First-principles data

| compound | symmetry | theory | remark | result |
|---|---|---|---|---|
| Y2Ni3SbCl | R3m | MS2 | - | mean density of states in a window of roughly ±0.2 eV centred on EF 0.636 states/eV per atom |
| tetragonal Ba3HfNb2O9 | P4/mmm | LDA | doubtful: it includes the strain energy of another functional's geometry | formation energy per atom -3.53 eV atom⁻¹ |